Computed values

Formula, Space group, System, Method, Result
TaMnAs2F, Ima2, -, r²SCAN+rVV10, spin polarisation of a current along its best direction 0.0 %; largest altermagnetic splitting 0.00 eV; mean altermagnetic splitting 0.000 eV; lead of the best altermagnetic order over the best other -51.5 meV per magnetic atom
Y2NiAu, Amm2, no spin, DFT (r2SCAN), shear modulus 26.5 GPa; Young's modulus 72.2 GPa
Ca5Mn2O7, Immm, -, r²SCAN+U, net magnetic moment 0.0 μB/atom
SbCl5, P63/mmc, -, optB86b-vdW, formation energy -0.8 eV/atom
RbC6F, P3m1, -, r²SCAN+rVV10, formation energy -0.7 eV/atom
LuY2P3, P-3m1, -, DFT (PBE), density 5.55 g/cm³; energy above competing phases 2 meV/atom; cohesive energy 5.47 eV/atom; states at Fermi level 0.10 per eV per atom
Ba2NiTcO6, P63mc, -, r²SCAN+U, net magnetic moment 0.3 μB/atom
LiBiO2, Iba2, -, r²SCAN+rVV10, net magnetic moment 0.0 μB/atom
YOsCl, P4/nmm, -, DFT (PBE), density 7.35 g/cm³; energy above competing phases 316 meV/atom; cohesive energy 5.58 eV/atom; states at Fermi level 1.01 per eV per atom
YAuGe, P-6m2, -, DFT (r2SCAN), shear modulus 57 GPa; Young's modulus 144 GPa
SrHfS2, P63/mmc, -, r²SCAN+rVV10, net magnetic moment 0.0 μB/atom
AuHg8, R-3m, -, DFT (r2SCAN), density 13.23 g/cm³; cohesive energy 0.77 eV/atom; states at Fermi level 0.275 per eV per atom
LiZn2InSe4, Pmn21, -, DFT (r2SCAN), volume 24 Å³/atom
RbLu2OF5, Pm, -, DFT (r2SCAN), density 7.55 g/cm³; energy above competing phases 119 meV/atom; cohesive energy 5.71 eV/atom
Ti4TaNb5, P4/mmm, -, DFT (PBE), density 7.82 g/cm³; energy above competing phases 46 meV/atom; cohesive energy 6.37 eV/atom; states at Fermi level 1.87 per eV per atom
Th3Ni2PdIn3, P-62m, no spin, DFT (r2SCAN), formation energy -0.6 eV/atom
Ca3Ac2Ta2N6, I4/mmm, -, DFT (r2SCAN), volume 19 Å³/atom
LiGdO2, P21/c, -, DFT (r2SCAN), volume 13 Å³/atom
Be2CoO3, Cmc21, -, r²SCAN+U, net magnetic moment 0.0 μB/atom
Mn3FeGe4, R3, -, DFT (PBE), net magnetic moment 0.9 μB/atom
Li9Sn2Si, P3m1, -, DFT (r2SCAN), volume 17 Å³/atom
BaLaScO4, P21, -, DFT (r2SCAN), volume 16 Å³/atom
LuHBr, R-3m, -, DFT (PBE), calculated band gap of a free layer 0.00 eV
BaLaScHfO6, R3, temperature: 2400, PET-MAD, mean linear thermal expansion from 300 K to 2400 K in dynamics under a universal potential 12.0 10⁻⁶/K